Simulation summary

With DFT-PBEsol, we obtain for NbSi6C3Ge4 (#160) a formation energy per atom of 0.31 eV per atom. Calculations on PdZnIn4 (P4/mmm) with hybrid DFT (HSE06) (remark: doubtful: it includes the strain energy of another functional's geometry) yield a formation energy per atom of -0.27 eV per atom. With DFT (r2SCAN), we obtain for Ta2Ag2C (#166) a formation energy per atom of -0.21 eV per atom. With RPA@r2SCAN, we obtain for NbVRu3Si2 (#160) a formation energy per atom of -0.53 eV per atom. With DFT (r2SCAN), we obtain for La2NiVO6 (#148) (remark: not the ground state) a formation energy per atom of -2.98 eV per atom. Calculations on CaAgTe2 (P4/mmm) with BLYP (remark: doubtful: it includes the strain energy of another functional's geometry) yield a formation energy per atom of -0.79 eV per atom. With DFT-PBEsol, we obtain for Er2NO (R-3m) (remark: not the ground state; doubtful: the run may have ended in a false, metastable or unconverged electronic or spin state) a formation energy per atom of -2.47 eV per atom. With DFT-PBEsol, we obtain for ZrRuSi (P-62m) a formation energy per atom of -0.99 eV per atom. Calculations on ZrCdMg2 (#123) with PET-MAD-S 1.6 (machine-learned potential) yield a formation energy per atom of -0.07 eV per atom. With r2SCAN+rVV10, we obtain for TiTaSnS6 (#8) a formation energy per atom of -1.13 eV per atom. Calculations on ordered V2NbMo0.5W0.5S8 (#38) with r2SCAN+rVV10 yield a formation energy per atom of -1.14 eV per atom. With DFT (LDA), we obtain for Mo2Ni7 (#12) (remark: doubtful: it includes the strain energy of another functional's geometry) a formation energy per atom of -0.04 eV per atom.